Calculated properties

Compound	Space group	Case	Method	Result
ZrHf3Si4	Pmm2	on the lattice of ZrTi3Si4	PBEsol	⟨d_NN⟩ 2.646 Å; average Hf-site bond length (first coordination sphere) 2.772 Å
AlCo8Ta3	C2/m	at 1.5 GPa	LDA	N(E) within ~0.4 eV of E_F 0.704 states/eV per atom
N2TaTi	P-6m2	-	PBE	N(E) within ~0.4 eV of E_F 0.406 states/eV per atom; degree of spin polarisation around E_F -22.16 %; highest spin moment of any atom 0.420 μB; relative energy vs. the Imm2 ordering with 62% heteroatomic pairs -17.42 meV per atom
La2Ni2I	P-6m2	-2.25% biaxial strain in the (11-20) plane	MACE-MPA-0 (machine-learned potential)	strain energy per atom 4.233 meV per atom; ⟨σ_∥⟩ (tension positive) -1.136 GPa
Al3RhRu4Ti2	P4mm	-	PET-OMat-S (machine-learned potential)	enthalpy of formation -0.78 eV atom⁻¹
MoSSe	P63mc	+2.4% biaxial strain in the (0001) plane	LDA	strain energy per atom 16.14 meV per atom; ⟨σ_∥⟩ (tension positive) 5.807 GPa
NbS8Ti2V	Pmmm	+4.5% shear, axes [010] and [100]	LDA	magnetization M 0.00 μ_B/atom
cubic PZO	-	-	B3LYP	calculated energy gap 3.95 eV
GeSi5N8	Pm	-	PW91	orientationally averaged effective hole mass (harmonic average) 1.103 m_e
NbVN2	P3m1	-0.5% biaxial strain in the (0001) plane	PET-OMAD-S (machine-learned potential)	atomic volume 9.5 A^3/atom
In2Ga2P3As	R3m	-	HSE06	calculated direct gap E_g,dir 1.033 eV
CaSr	P4/mmm	-	HSEsol	calculated energy gap 0.00 eV